Calculated properties

vacancy-ordered double perovskite caesium hexachloromolybdate(IV), (111)-oriented surface, film thickness 12.2 Å / r2SCAN / max. atomic spin moment ms: 1.371 μ_B
H2CuSO5 [P-1], sheet, 2 layers / LDA+U / max. atomic spin moment ms: 0.677 μ_B
GeCr2SiTe6 [R3] / rVV10 / max. atomic spin moment ms: 2.997 μ_B
CrCl₃ (chromic chloride), sheet / PBE / max. atomic spin moment ms: 2.694 μ_B
In2S3 [R-3c], Cd substituting for In, 1 in 12 / PBE / max. atomic spin moment ms: 0.080 μ_B
Mg3CdS4 [R3m], In substituting for Cd, under -1.5% of biaxial strain in the (111) plane, 1 in 4 / PBEsol / max. atomic spin moment ms: 0.233 μ_B
SrCuFeO₃ (010) surface [#38], film thickness 7.9 Å / PBEsol+U / max. atomic spin moment ms: 3.603 μ_B
WMoS₂Se₂ [#8], neutral antisite S on the W sublattice (S_W), calculated in a cell of 36 atoms / PBE / max. atomic spin moment ms: 0.000 μ_B